{"formula": "SnPbSe2", "sg": "P4/mmm", "xc": "B3LYP", "remark": "doubtful: it includes the strain energy of another functional's geometry", "E_mix (ref. PbSe and SnSe, both Fm-3m) [meV atom⁻¹]": 9.313}
{"formula": "SnPb3Se4", "sg": "Pm-3m", "xc": "GGA-PBE", "remark": "doubtful: the cell and its end members may not have kept one structure", "E_mix (ref. PbSe and SnSe, both Fm-3m) [meV atom⁻¹]": 4.838}